Calculated properties

## O-site C with added H close to the a-Al₂O₃/a-InGa₃Zn₂O₈ interface, within non-crystalline InGa₃Zn₂O₈, 1.8 Å from interface no. 1
TASK results
remark: one site in one model; a metastable level in HSE06; the glass itself may hold the carrier; the passivant doesn't stay bonded at the defect; includes a wider rearrangement of the stack; an unsure charge correction; its depth differs with its charge; the same calculation in HSE06 missed its lab check
transition level above valence band of amorphous InGa3Zn2O8 (+3/+2): 2.50 eV

## C on O's site with added H near the interface of amorphous HfO2 on amorphous InGa3Zn2O8, 1.9 Å into the amorphous InGa3Zn2O8 from interface 1
HSE results
remark: one site in one model; one charge is only metastable; this method missed its lab check
transition level above valence band of amorphous InGa3Zn2O8 (+1/0): 3.90 eV